First-principles data

## Li2Mg3As2S in P4/mmm, point defect Si(As), 1 in every 8 substituted
revPBE+D3(BJ) results
density of states within about 0.4 eV of the Fermi level: 0.210 states/eV per atom